Si on Zn's site in wurtzite ZnO (P63mc) (charge +2, C3v symmetry, local vibrational mode: the 2nd highest of 3, mainly a stretch of O-Si) was studied in r²SCAN, where its mode kinetic energy fraction on the defect Si equals 0.45, its fraction of the mode's kinetic energy on one O atom 1.67 Å from the defect Si atom equals 0.39, its highest single-atom kinetic energy fraction of the mode among 3 O neighbors at 1.66 Å from the defect Si atom equals 0.05, its fraction of the mode's kinetic energy on an O atom 1.66 Å from the defect's Si (2nd largest fraction among 3 such atoms) equals 0.05, its KE(O)/KE(mode) for O at 1.66 Å from defect Si (3rd highest ratio of 3 such atoms) equals 0.04 and its angle of the mode eigenvector to the crystallographic c axis at the defect's silicon atom equals 1 deg.
Within optB88-vdW//rev-vdW-DF2, Al(CH3CH(CH2)CH3)F* → Al(CH3CH(CH2)CH3)* + F* on the Al/Co-terminated CoAl(110) surface (remark: the same calculation in rev-vdW-DF2 missed its lab check) is found to have an intrinsic activation energy of the surface step, from the adsorbed reactant of 0.62 eV.
N(CH3)2* → CH3N* + CH3* on Al-terminated γ-TiAl(110) was studied in harmonic transition-state theory on rev-vdW-DF2 (remark: this method missed its lab check on barriers), where its decadic logarithm of the forward rate coefficient in s⁻¹ at 200 °C equals -5.5, its decadic logarithm of the forward rate coefficient in s⁻¹ at 300 °C equals -2.1, its decadic logarithm of the forward rate coefficient in s⁻¹ at 400 °C equals 0.2 and its common logarithm of the rate constant of the back reaction in s⁻¹ per site, at 300 °C and unit coverages equals -9.1.
Within HSE06 on r2SCAN+rVV10 geometries, a freestanding (-101)-oriented monoclinic Hf0.5Zr0.5O2 (P21/c) thin film with a thickness of 4 cation layers (clean surfaces, Hf and Zr occupying alternate lattice planes) (remark: not checked against measurements; the film left that phase as it relaxed, and what it became depends on the search) is found to have a surface excess energy per unit area relative to the parent crystal, averaged over both sides of 1.317 J m-2, a total energy relative to the bulk m-phase (P21/c) of 719.9 meV per cation and a magnitude of the vacuum potential step across the slab of 0.00 eV.
A Hf–F defect pair (Hf_In–F_i) in IGZO (P2/m) (Ga and Zn ordered in rows, charge 0, on the In site with 6 O at 2.17 to 2.23 Å, atom: Hf with 7 O at 2.12 to 2.31 Å and 1 F at 2.20 Å, part of the defect) was studied in HSE06 ΔSCF on r2SCAN geometries (remark: such values missed their lab check, which had only other elements; the frozen core may make Hf's shifts 10 to 20% too large), where its Hf 4f BE shift referenced to the hafnium-on-gallium defect with charge +1 equals 0.08 eV.
Within PBE0-D3(BJ), gaseous Sn(tfac)2 (tfac: trifluoroacetylacetonato) is found to have a d_min(Sn-O), central atom to ligand of 2.151 angstrom, a largest Sn-O separation between central Sn and a ligand O of 2.285 angstrom, an IAO atomic charge at the Sn centre of 1.01 e and a Q_Bader of the central Sn of 1.48 e.
wurtzite GaN with 12.5% Li and 12.5% P on the cation sublattice (zero stress, one Ga36Li6P6N48 special quasirandom structure (SQS), single-domain) was studied in r²SCAN (remark: not checked against measurements), where its elastic constant C11 equals 285 GPa, its elastic constant C12 equals 102 GPa, its elastic constant C13 equals 78 GPa, its elastic constant C33 equals 299 GPa and its elastic constant C44 equals 82 GPa.
Within ωB97X-D3(BJ), the gas-phase oxidative addition Ir(MeCp) + HI → IrH(MeCp)I is found to have a molar reaction entropy ΔrS at T = 298 K and p = 1 bar of -161.4 J/(mol K) and a zero-point energy correction to the reaction enthalpy of 14.1 kJ mol⁻¹.
Within r²SCAN, an O atom (bonded to 2 In and 1 Ga; to 2 In and 2 Ga without the defect; 2.55 Å from the defect) at an O vacancy (charge 0; the missing O was bonded to 2 In and 1 Ga; nearest metals Ga at 1.5 Å, In at 1.7 Å, In at 2.7 Å, Ga at 3.1 Å and Ga at 3.2 Å) in amorphous In-Ga-O with In:Ga = 1:1 (remark: such values missed their lab check; a learned potential made the glass) is found to have an oxygen-17 quadrupolar coupling C_Q of 4.19 MHz and a quadrupole asymmetry parameter η of 0.79.
complex of one oxygen vacancy and 2 hydrogen atoms near the a-Al2O3/a-InGaZnO4 interface (depth in a-Al2O3 = 0.6 Å, relative to interface 1) was studied in HSE06 (remark: one site in one model; one charge is only metastable; the passivant doesn't stay bonded at the defect; this method missed its lab check), where its trap energy ET − EV for the +4/+2 transition, with respect to the a-InGaZnO4 valence band equals 2.73 eV.
Within scalar-relativistic Hartree-Fock, a two-atom system of uncharged Tc and Hf in free space (lowest-energy state found, with respect to the isolated atoms) (remark: not checked against measurements; lacks spin-orbit coupling, which matters here) is found to have an interatomic potential energy U(r) at r = 1.1 Å of 129.2 eV, an interatomic potential energy U(r) at r = 1.2 Å of 78.79 eV, an interatomic potential energy U(r) at r = 1.3 Å of 48.08 eV, an interatomic potential energy U(r) at r = 1.4 Å of 29.18 eV, an interatomic potential energy U(r) at r = 1.5 Å of 17.70 eV and an interatomic potential energy U(r) at r = 1.6 Å of 11.02 eV.
the sublimation Ga2(C8H14BO)2(Me)4(s) → Ga2(C8H14BO)2(Me)4(g) (C8H14BO has SMILES [O-]B1C2CCCC1CCC2) (molecular crystal, space group Ibam, 2 formula units per primitive cell) was studied in r2SCAN+rVV10//rev-vdW-DF2 (remark: the same calculation in rev-vdW-DF2 missed its lab check on differences between like compounds), where its sublimation energy excluding zero-point and thermal contributions equals 146.1 kJ mol⁻¹ and its ΔH_subl at 298 K (est., static energy less 2RT) equals 141.1 kJ mol⁻¹.
B on Si's site next to C on N's site in beta-Si3N4 (P63/m) (charge +1, spin 1/2, on the N site with 3 Si at a mean 1.73 Å, about C1 symmetry, nucleus: Si with 4 N at 1.70 to 1.91 Å, 2.71 Å from the atom with the most spin) was studied in PBEsol on HSE06 geometries (remark: the isotropic part lacks core polarization), where its isotropic ²⁹Si hyperfine parameter A_iso equals -21.7 MHz and its axial spin-dipolar term b of the ²⁹Si A-tensor (A∥ = a_iso + 2b) equals -2.21 MHz.
Within HSE06, Pca21-phase HfO2 doped with 6.25% La and 6.25% Y (cation-site basis) and containing 3.12% compensating O vacancies (O-site basis) (zero external stress, random alloy modelled by one Hf28La2Y2O62 SQS) (remark: not checked against measurements) is found to have a computed VBM–CBM gap (counting any defect levels) of 5.41 eV.
Within ωB97M-V//r2SCAN+rVV10, the reaction [C2H3O2]* + Hf(NMe2)4 → NMe2* + [C2H3O2]Hf(NMe2)3* (Hf(NMe2)4 = tetrakis(dimethylamido)hafnium) at a full inhibitor layer of acetic acid (bound by AcOH + OH* → C2H3O2* + H2O; 5.4 per nm²), less one molecule per cell, on a-Al2O3 with an OH site density of 7.2 sites/nm² (1.11 nm² surface unit cell) (remark: not checked against measurements; one patch of a glass that a learned potential made; the reference layer relaxed to a lower form; the slab has a lower form) is found to have an ETS relative to the separated reactants of 0.46 eV and an activation barrier relative to the adsorbed state of 1.55 eV.
Within HSE06, a Mg substitutional (Mg_Si) in silicon (charge +1, spin 3/2, about Td symmetry, nucleus: Mg with 4 Si at 2.59 to 2.62 Å, part of the defect and with the most spin) (remark: the isotropic part lacks core polarization) is found to have a ²⁵Mg isotropic hyperfine coupling constant of 5.49 MHz and an anisotropic ²⁵Mg hyperfine coupling constant b (A∥ = a + 2b) of 0.00 MHz.
Within LDA, antipolar orthorhombic (Pbca) Hf0.5Zr0.5O2 with Y on 6.25% of the cation sites, compensating vacancies on 1.56% of the O sites and uncompensated vacancies on 3.12% of the O sites (stress-free, one quasi-random Hf15Zr15Y2O61 cell) (remark: not checked against measurements) is found to have a pseudocubic lattice parameter, shortest axis of 4.989 angstrom, an intermediate pseudocubic lattice constant of 5.018 angstrom and a long-axis lattice parameter of the pseudocubic cell of 5.202 angstrom.
gaseous Co(CO)2(PH3) (name: dicarbonyl(phosphine)cobalt) was studied in ωB97M-V//ωB97X-D3(BJ) (remark: not checked against measurements), where its adiabatic EA equals 0.74 eV.
B at the Ga position (B_Ga) in corundum-type gallium oxide (neutral, B relaxed off-center, defect concentration 1 × 10²⁰ cm⁻³) was studied in PBEsol (partly with r2SCAN force constants) + T-matrix and Boltzmann transport (remark: the same calculation in r2SCAN missed its lab check; the change in the bonds probably reaches beyond the atoms calculated), where its average phonon-defect scattering rate at 1.5 THz due to the mass difference only equals 0.18 ns⁻¹, its average phonon-defect scattering rate at 2 THz due to the mass difference only equals 0.56 ns⁻¹, its average phonon-defect scattering rate at 3 THz due to the mass difference only equals 2.9 ns⁻¹, its average phonon-defect scattering rate at 4 THz due to the mass difference only equals 13 ns⁻¹, its average phonon-defect scattering rate at 6 THz due to the mass difference only equals 48 ns⁻¹ and its average phonon-defect scattering rate at 8 THz due to the mass difference only equals 50 ns⁻¹.
the loss of one H atom from adsorbed W(OH)F4 to the W(110) surface, leaving WOF4* and H* was studied in RPBE//rev-vdW-DF2 (remark: this method puts whole depositions too far uphill), where its ΔE_rxn (species adsorbed separately) equals -0.85 eV.
Within r2SCAN+rVV10 on rescaled rev-vdW-DF2 geometries, the Mo3Si(110) slab with one Al atom substituted at the Mo site 2.4 Å below its Si-terminated surface (remark: the same calculation in rev-vdW-DF2 missed its lab check on pure metals) is found to have an energy to replace one molybdenum atom with aluminum using the elemental solids as reservoirs of 0.67 eV and an E_segr from a like site at 4.1 Å depth to this site (negative if exothermic) of -0.06 eV.
Within RPBE//r2SCAN+rVV10, the reaction Ga* + F* + CH3OH(g) → Ga(OCH3)* + HF(g) at a top Ga atom (originally bonded to 5 F) on five-coordinate site of GaF3(01-12) (surface unit cell of 2.01 nm²) (remark: not checked against measurements) is found to have an energy change on ligand uptake of 0.07 eV.
an isolated Ir adatom on Ir(111) with 0.25 ML of Co substituted into the surface layer was studied in transition-state theory on RPBE with PBEsol's prefactor (remark: not checked against measurements; the added element's arrangement is assumed), where its single-path hopping rate in the most favourable direction at 25 °C equals 2.6e+06 s⁻¹, its single-path hopping rate in the most favourable direction at 100 °C equals 4.2e+07 s⁻¹, its single-path hopping rate in the most favourable direction at 250 °C equals 9.9e+08 s⁻¹ and its single-path hopping rate in the most favourable direction at 400 °C equals 5.7e+09 s⁻¹.
Within r²SCAN, a Zn atom (bonded to 4 O; 2.56 Å from the defect) at interstitial H (charge -1; as a hydroxyl; nearest metals Zn at 2.5 Å, Zn at 2.6 Å, In at 2.6 Å, In at 2.8 Å and Ga at 2.8 Å) in amorphous indium gallium zinc oxide with an atomic ratio of In:Ga:Zn = 2:1:1 (remark: such values missed their lab check; a learned potential made the glass; metals trap two of the electrons, and in HSE06 such forms are almost never as stable as charge +1; includes a lasting rearrangement of the glass; the sign means little, as η is near 1) is found to have a QCC C_Q for Zn-67 of -9.5 MHz and a quadrupole asymmetry parameter η of 0.97.
LiZnGe (P-6m2) (r2SCAN structure) was studied in r2SCAN with spin–orbit coupling + Boltzmann transport with a constant mean free path (remark: the same calculation in r2SCAN missed its lab check; so anisotropic that a polycrystal's value can lie far from the mean), where its 1/(e·abs(mean RH)) at 295 K equals 0.710 ×10²² cm⁻³ and its μH(295 K) per nm of mean free path equals 3.46 cm²/(V s).
the gas-phase reaction between MoOCl4 and CH3 yielding MoOCl3 and CH3Cl by abstraction was studied in ωB97X-D3(BJ), where its molar reaction entropy ΔrS at T = 298 K and p = 1 bar equals 34.7 J/(mol K) and its zero-point energy correction to the reaction enthalpy equals 16.5 kJ mol⁻¹.
An O atom (bonded to 2 In and 1 Ga; 3.10 Å from the defect) at interstitial H (charge +1; as a hydroxyl; nearest metals Ga at 2.3 Å, Ga at 2.4 Å, Ga at 2.5 Å, Ga at 2.8 Å and Ga at 3.4 Å) in amorphous In-Ga-O with In:Ga = 1:5 was studied in LAK on r2SCAN geometries (remark: such values missed their lab check; a learned potential made the glass; includes a lasting rearrangement of the glass), where its oxygen-17 quadrupolar coupling C_Q equals 3.47 MHz.
Within optB88-vdW//r2SCAN+rVV10, the reaction Hf(OtBu)4 → Hf(OtBu)3* + OtBu* (Hf(OtBu)4 = tetrakis(tert-butoxo)hafnium) at a full inhibitor layer of butylphosphonic acid (bound by BuPO3H2 → PC4H10O3* + ½ H2; 5.7 per nm²) on Ru (0001), bare (1.57 nm² surface unit cell) (remark: not checked against measurements; a surface atom is drawn up, over an unknown barrier; from a constrained structure, not a true saddle; the reference layer relaxed to a lower form) is found to have an ETS relative to the separated reactants of 5.83 eV, an activation barrier relative to the adsorbed state of 6.93 eV and a change in transition-state energy due to the inhibitor (inhibited − uninhibited, most favorable site on each) of 7.76 eV.
Within harmonic transition-state theory on r2SCAN+rVV10//rev-vdW-DF2, SiH3F* → SiH3* + F* on Ni/Si-terminated NiSi(111) (remark: the same calculation in rev-vdW-DF2 missed its lab check on barriers) is found to have a decadic logarithm of the forward rate coefficient in s⁻¹ at 200 °C of 5.1, a decadic logarithm of the forward rate coefficient in s⁻¹ at 300 °C of 6.3, a decadic logarithm of the forward rate coefficient in s⁻¹ at 400 °C of 7.1, a common logarithm of the rate constant of the back reaction in s⁻¹ per site, at 300 °C and unit coverages of -5.9 and a log10 of the reaction probability per gas-surface collision at 300 °C of -6.0.
Si3Ge (space group P-4m2) with 12.5% of the Ge atoms replaced by In (1.5×10²¹ cm⁻³) (ordered alloy, neutral dopants in a periodic supercell, undoped r2SCAN lattice parameters, without SOC) was studied in TASK on r2SCAN geometries (remark: the same calculation in HSE06 missed its lab check), where its computed carrier-induced bandgap shift at matched hole density (undoped host, uniform neutralising background) equals 0.034 eV, its m*_opt (undoped host + jellium, same hole concentration) equals 0.345 m₀ and its unscreened ħω_p (undoped host, same hole concentration in jellium) equals 2.45 eV.
Within HSE06 on r2SCAN+rVV10 geometries, Ga-doped rocksalt AlN with 8.33% of the cation sites substituted (zero external stress, random alloy modelled by one Al44Ga4N48 SQS) (remark: not checked against measurements) is found to have a ΔEv relative to wurtzite (anion alignment) of 0.80 eV and a shift of the conduction band minimum from its wurtzite-phase value, referenced to the anions of 0.73 eV.
Within DD-r2SCAN, Ta at the Hf position (Ta_Hf) in o-hafnium oxide (Pca2_1) (most favourable atomic arrangement for each defect charge) (remark: not checked against measurements) is found to have a lowest of the three principal elastic dipole components, charge +1, Fermi level pinned to the VBM (positive = lattice dilation) of -7.9 eV, a second-largest principal value of the elastic dipole tensor Pij at q = +1 with the Fermi level at the valence band edge (positive sign for expansion) of -5.8 eV and a P_max(q = +1, EF = E_VBM), largest eigenvalue of the elastic dipole tensor (positive = expansion) of -2.4 eV.